Computed values

Within r2SCAN, of the electrons alone, at long wavelengths, Ba(OH)Cl (P63mc) is found to have a birefringence of 0.020 and a refr. index of 1.638.

monoclinic TaBiSr2O6 (P21/c) was studied in DFT-r2SCAN, where its electron density-of-states effective mass equals 0.56 m₀, its minimum directional electron effective mass equals 0.52 m₀, its electron effective mass in the heaviest direction equals 0.71 m₀, its splitting between the lowest and next conduction bands at the conduction band minimum equals 0.25 eV, its hole DOS mass equals 1.03 m₀ and its minimum eigenvalue of the hole effective-mass tensor equals 0.48 m₀.

orthorhombic Rh2CaSrSi4 (Amm2) was studied in DFT-r2SCAN, where its cell volume per atom equals 19 Å3/atom.

cubic VTl3O4 (I-43m) was studied in DFT-HSE06, where its calculated E_gap equals 3.1 eV.

trigonal Ta2CdMg3O9 (P3c1) was studied in DFT-r2SCAN, where its E_form equals -2.8 eV per atom.

tetragonal Ru2KB2 (I4/mmm) was studied in DFT-r2SCAN (remark: the magnetic order is undecided), where its total magnetic moment per atom equals 0.1 μ_B/atom.

Within r2SCAN+D4, Bi(TeO3)F (P21) is found to have an E_form of -1.6 eV per atom.

AsTeI (P3m1) was studied in r2SCAN, of the electrons alone, at long wavelengths, where its birefringence equals 1.260 and its refr. index equals 3.937.

Within DFT-r2SCAN, cubic Co2P (Fm-3m) is found to have a total magnetic moment per atom of 0.0 μ_B/atom.

Within DFT-r2SCAN, cubic Pd3Ca (Pm-3m) is found to have a density of 8.74 g/cm^3, a cohesive energy per atom of 4.12 eV per atom and an electronic density of states at the Fermi level N(E_F) of 0.724 per eV per atom.

Within r2SCAN+rVV10, tetragonal InCsSe2 (I4/mcm) is found to have an E_form of -1.1 eV per atom.

Zr6NiAl2 (P-62m) was studied in PBEsol, harmonic, where its lowest Γ-point optical phonon frequency (PBEsol, negative if imaginary) equals 110 cm^-1, its highest Γ-point phonon frequency without LO-TO splitting (PBEsol) equals 318 cm^-1, its lowest cell-doubling zone-boundary phonon frequency from PBEsol (imaginary frequencies given as negative) equals 18 cm^-1, its largest imaginary phonon frequency from PBEsol (shown as negative, 0 if none) equals 0 cm^-1, its maximum phonon frequency (PBEsol) equals 318 cm^-1 and its average phonon frequency (PBEsol) equals 166 cm^-1.